Calculated properties

crystal	system	functional	remark	initial-state O 1s core-level shift (CLS) from the mean O binding energy in the defect-free film [eV]	initial-state contribution to the O 1s binding energy shift, referenced to the same atom with no defect present [eV]
amorphous InGaZnO4 with a low mass density of 4.75 g cm⁻³	O atom (bonded to 2 Ga and 1 Zn; 1.81 Å from the defect) at interstitial H (charge +1; as a hydroxyl; nearest metals Zn at 2.4 Å, Ga at 2.5 Å, Ga at 2.6 Å, In at 2.8 Å and In at 3.0 Å)	r2SCAN meta-GGA	not checked against measurements; a learned potential made the glass; includes a lasting rearrangement of the glass; without the cell's charged background, about 0.2 eV higher per unit of positive charge; with the core hole its sign may differ	0.44	0.35